Simulation summary

| Compound | Symmetry | Case | Theory | Remark | Result |
|---|---|---|---|---|---|
| monoclinic Pb4Se2STe | Cm, monoclinic | - | vdW-DF3-opt2 | - | average volume per atom 29.7 Å3/atom |
| KCdSbBr6 | P312 | - | SCAN+rVV10 | - | conduction-band effective mass 1.02 m_0 |
| tetragonal Ti-In compound TiIn3 | I4/mmm, tetragonal | - | MACE-MPA-0 (machine-learned potential) | - | formation energy from the elements -0.03 eV per atom |
| HfRuI4Br2 | C2/m | - | r²SCAN+D3(BJ) | - | frequency of the highest optical mode at Γ in the computed cell 232.8 cm^-1 |
| Al3Ga5P3As4Sb | Pm | - | HSE06 hybrid DFT | - | calculated band-gap energy 1.27 eV |
| monoclinic YLu2F3Br6 | C2/m, monoclinic | - | optPBE-vdW | - | formation energy from the elements -2.88 eV per atom |
| monoclinic Cu2ZnGeSeS2Te | Cm, monoclinic | - | PET-MAD-S 1.6 (machine-learned potential) | - | average volume per atom 21.4 Å3/atom |
| tetragonal KNa3O2 (potassium sodium oxide) | P-4m2, tetragonal | - | HSE06 hybrid DFT | doubtful: it includes the strain energy of another functional's geometry | formation energy from the elements -1.11 eV per atom |
| trigonal In2Te (indium telluride) | P-3m1, trigonal | - | HSE06 hybrid DFT | without LO-TO splitting | highest-frequency Γ mode without LO–TO splitting 111 cm^-1 |
| rhombohedral Al5N2As3 | R3m, rhombohedral | - | r2SCAN meta-GGA | - | electronic density of states near the Fermi level (within about 0.2 eV) 0.056 states/eV per atom |
| orthorhombic CaCo2SiP | Fmm2, orthorhombic | - | OFR2 | - | calculated band-gap energy 0.00 eV |
| trigonal Pt2Se3Te | P3m1, trigonal | uniaxially strained by +1% along [1-100] | DFT-LDA | - | electronic density of states near the Fermi level (within about 0.2 eV) 0.320 states/eV per atom |
| monoclinic CaPbCdO2ICl | Cm, monoclinic | - | r2SCAN meta-GGA | - | average volume per atom 23.3 Å3/atom |
| trigonal TlGa3Al2As6 (thallium gallium aluminum arsenide) | P3m1, trigonal | - | SevenNet-0 (machine-learned potential) | - | VRH shear modulus G 21.97 GPa; VRH Young's modulus 58.26 GPa; elastic modulus C11 85.97 GPa; elastic modulus C12 40.55 GPa; elastic modulus C13 38.63 GPa; elastic modulus C33 95.18 GPa |
| CeFeCoP2 | I-4m2 | - | MACE-MPA-0 (machine-learned potential) | - | frequency of the highest optical mode at Γ in the computed cell 350.6 cm^-1 |
| trigonal BeZn3SSe3 | P3m1, trigonal | - | r2SCAN meta-GGA | without LO-TO splitting | highest-frequency Γ mode without LO–TO splitting 518 cm^-1 |
| anatase-type zirconium(IV) oxide | - | (110) in-plane biaxial strain of -1.2% | PET-OMat-S (machine-learned potential) | - | energy difference ΔE with respect to the unstrained lattice 2.299 meV per atom; average in-plane stress (σ_xx + σ_yy)/2 (tensile > 0) -2.121 GPa |
| tetragonal Nb-Ni compound NbNi | P4/nmm, tetragonal | - | PET-OMat-S (machine-learned potential) | - | average volume per atom 14.7 Å3/atom |
| trigonal MgZnO2 (magnesium zinc oxide) | P3m1, trigonal | uniaxially strained by +3% along [0001] | r2SCAN meta-GGA | - | energy difference ΔE with respect to the unstrained lattice 4.142 meV per atom; longitudinal stress in uniaxial tension (+) or compression (−) 4.096 GPa |
| tetragonal Y-Pt-Cu compound YPt2Cu | P4/mmm, tetragonal | - | r2SCAN meta-GGA | - | electronic density of states near the Fermi level (within about 0.2 eV) 0.161 states/eV per atom; average v_F 7.078 10⁵ m/s; direction-averaged ω_p 3.854 eV; ab-plane unscreened plasma frequency 3.712 eV; Drude plasma energy ħω_p along the c axis 4.122 eV; (ρλ)_avg over directions 27.72 10⁻¹⁶ Ω m² |
| orthorhombic Au-Ca compound AuCa | Cmcm, orthorhombic | - | BEEF-vdW | doubtful: it relaxed to a cell whose proportions differ from the given one's by over 8% | lowest Γ-point phonon frequency excluding acoustic modes (imaginary reported as negative) 36.32 cm^-1 |
| tetragonal Pt-Ag compound Pt5Ag4 | I4/mmm, tetragonal | - | SG4 | - | calculated band-gap energy 0.00 eV |
| tetragonal LaCuGe3 (lanthanum copper germanide) | I4mm, tetragonal | - | r2SCAN meta-GGA | - | electron-phonon resistivity at 300 K 21.4 μΩ·cm |
| orthorhombic Nb-Cr compound Nb5Cr | Cmmm, orthorhombic | - | DFT (PBEsol) | - | electronic density of states near the Fermi level (within about 0.2 eV) 1.256 states/eV per atom |